{"formula": "cubic Ag₂Pd₆La₃", "sg": "Im3̄m, cubic", "xc": "r2SCAN", "real part of the dielectric function at 633 nm": -0.83, "imaginary part of the dielectric function at 633 nm": 23}
{"formula": "tetragonal VBaP", "sg": "P4/nmm, tetragonal", "xc": "r2SCAN+rVV10", "real part of the dielectric function at 633 nm": 3.5, "imaginary part of the dielectric function at 633 nm": 11}